{"compound": "SiO₂(101) (α-cristobalite, single SiOH: 4.9 nm⁻²)", "system": "C atom (in a molecule with no bond to the surface; bonded to H and 2 C) of intact adsorbed hexafluoroacetylacetone (enol), areal coverage of 0.61 per square nanometer", "method": "r2SCAN ΔSCF on r2SCAN+rVV10 geometries", "remark": "not checked against measurements", "ΔE_B(C 1s) relative to C bound to H and 2 C in gaseous H(hfac) [eV]": -0.03, "initial-state part of the C 1s shift (relative to C bonded to H and 2 C in gaseous Hhfac) [eV]": 0.61, "final-state (screening) part of the C 1s shift (relative to C bonded to H and 2 C in gaseous Hhfac) [eV]": -0.64}
{"compound": "hydroxylated monoclinic HfO2(-111), with 2.3 terminal OH and 2.3 bridging OH per nm²", "system": "C atom (in C4H12NSi; bonded to 3 H and N; one of 2 alike) of the adsorbed product of the step O-H* + SiMe2(NMe2)2 → O-SiMe2(NMe2)* + HNMe2, coverage 0.76 per nm²", "method": "PBEsol ΔSCF on r2SCAN+rVV10 geometries", "remark": "not checked against measurements; the product may have lower forms", "C 1s XPS chemical shift vs. C bonded to 3 H and one N in gas-phase BDMADMS [eV]": -0.55}
{"compound": "(2×2)-O/Ru(0001) (0.25 ML, hcp hollow)", "system": "C atom (bonded to 2 H, N and C) of intact adsorbed BuNH2, areal coverage of 0.99 per square nanometer", "method": "PBEsol ΔSCF on r2SCAN+rVV10 geometries", "remark": "not checked against measurements", "core-level C 1s binding-energy shift (relative to C bonded to 2 H, N and C in gaseous BuNH2, after adding the adsorbate-free surface's work function) [eV]": -0.44}
{"compound": "H–Si(100)(2×1) with one Si–H bond per dimer atom", "system": "C atom (in C5H9O2; bonded to 2 C and O) of reacted acetylacetone (enol) (turned into C5H9O2 (with H from the slab, on Si)), areal coverage of 0.85 per square nanometer", "method": "PBEsol ΔSCF on r2SCAN+rVV10 geometries", "remark": "not checked against measurements; other products may be lower", "E_B(C 1s) − E_B(C 1s of Hacac gas, site bonded to O and 2 C with heavy atoms at 1.31, 1.38 and 1.49 Å) [eV]": -2.21}
{"compound": "bare Mo(110)", "system": "C atom (bonded to 3 H and Hf, and to 2 Mo of the surface) of intact adsorbed HfCp2Me2, coverage 0.89 per nm²", "method": "RPBE ΔSCF on r2SCAN+rVV10 geometries", "remark": "not checked against measurements; partly dissociated, with a bond stretched by over 18%; at best metastable, as a reacted form is lower", "core-level C 1s binding-energy shift (relative to C bonded to 3 H and Hf in gaseous HfCp2Me2, after adding the adsorbate-free surface's work function) [eV]": 0.57}
{"compound": "amorphous Al₂O₃ with 7.2 OH groups/nm²", "system": "C atom (bonded to H, 2 C and Hf; one of 10 alike) of intact adsorbed HfCp2Cl2, areal coverage of 0.90 per square nanometer", "method": "PBEsol ΔSCF on r2SCAN+rVV10 geometries", "remark": "not checked against measurements; one small patch, and a learned potential made the glass; the surface is metastable, as it has a lower form", "core-level C 1s binding-energy shift (relative to C bonded to H, 2 C and Hf in gaseous HfCp2Cl2) [eV]": -0.92}
{"compound": "clean a-InGaZnO₄ slab", "system": "C atom (bonded to 3 H and Al; one of 2 alike) of intact adsorbed AlMe2Cl, areal coverage of 0.86 per square nanometer", "method": "PBEsol ΔSCF on r2SCAN+rVV10 geometries", "remark": "not checked against measurements; one small patch, and a learned potential made the glass; at best metastable, as a reacted form is lower", "C 1s core-level shift (CLS) referenced to C coordinated by 3 H and Al in the free AlMe2Cl molecule [eV]": -0.95}